| Formula | Symmetry | Theory | Result |
|---|---|---|---|
| V<sub>12</sub>IrSi<sub>3</sub> | Pmmm, #47 | r2SCAN | V 3d PDOS per atom integrated over occupied states 4.0; occupied V 3d band center relative to the Fermi level -1.68 eV; Ir 5d PDOS per atom integrated over occupied states 7.8; occupied Ir 5d band center relative to the Fermi level -4.11 eV; Si 3p PDOS per atom integrated over occupied states 3.2; occupied Si 3p band center relative to the Fermi level -3.65 eV |
| K<sub>2</sub>Pb<sub>3</sub>(CO<sub>3</sub>)<sub>3</sub>F<sub>2</sub> | P6<sub>3</sub>/mmc, #194 | r2SCAN+rVV10 | incompressibility 56 GPa |
| NaZr2AsTe2 | R-3m | r2SCAN+rVV10 | Im ε<sub>inter</sub> at ħω = 3 eV 7.6; Im ε<sub>inter</sub> at ħω = 5 eV 7.7 |
| C<sub>9</sub>H<sub>8</sub>N<sub>2</sub>O<sub>7</sub> | Fdd2, #43 | r2SCAN+rVV10 | energy above the convex hull 323 meV atom⁻¹; cohesive energy of the solid 4.97 eV/atom; ρ<sub>calc</sub> 1.78 g/cc |